Computed values

Ba3Cr2H12 (space group P-3m1); DFT-r2SCAN; shortest Cr–H distance: 1.72 Å; shortest Ba–H distance: 2.68 Å
La6Sn2CO (space group Fm-3m); DFT-r2SCAN; shortest La–C distance: 2.55 Å; shortest La–O distance: 2.59 Å; shortest La–Sn distance: 3.63 Å
CuNiS2 (space group P-4m2); DFT-r2SCAN; shortest Ni–S distance: 2.19 Å; shortest Cu–S distance: 2.25 Å
NiPt2In4 (space group R-3m); DFT-r2SCAN; shortest Ni–Pt distance: 2.54 Å; shortest Pt–In distance: 2.70 Å; shortest Ni–In distance: 2.72 Å
ThPd5Cu2 (space group I4/mmm); DFT-r2SCAN; shortest Pd–Cu distance: 2.59 Å; NN Pd–Pd separation: 2.92 Å; shortest Th–Pd distance: 2.92 Å
PuSe2Cl4 (space group P-1); r²SCAN+rVV10; NN Se–Se separation: 2.36 Å; shortest Pu–Cl distance: 2.56 Å
Y2NiSn2 (space group C2/m); DFT-r2SCAN; shortest Ni–Sn distance: 2.54 Å; shortest Y–Sn distance: 3.08 Å
InZr2S4 (space group P2/m); r²SCAN+rVV10; shortest Zr–S distance: 2.58 Å; shortest In–S distance: 3.07 Å
Na8VP4 (space group Fd-3m); DFT-r2SCAN; shortest V–P distance: 2.36 Å; shortest Na–V distance: 2.88 Å; shortest Na–P distance: 2.95 Å
Zr6IrGa2 (space group P-62m); DFT-r2SCAN; shortest Zr–Ir distance: 2.67 Å; shortest Zr–Ga distance: 2.95 Å
Ca3Pt8Au (space group R3m); DFT-r2SCAN; NN Pt–Pt separation: 2.67 Å; shortest Ca–Pt distance: 3.04 Å; shortest Pt–Au distance: 3.08 Å
BaHfSe3 (space group P-1); r²SCAN+rVV10; shortest Hf–Se distance: 2.66 Å; shortest Ba–Se distance: 3.27 Å